Simulation summary

Q: What does r²SCAN+D4 give for Al6Se5S (P3m1, no. 156) (at 2 GPa)?
A: The CBM effective mass is 0.43 mₑ.

Task: estimate the rev-vdW-DF2 result for orthorhombic GeS (Pnma, no. 62) (+3.6% shear strain between [100] and [010]).
Answer: CBM effective mass 0.26 mₑ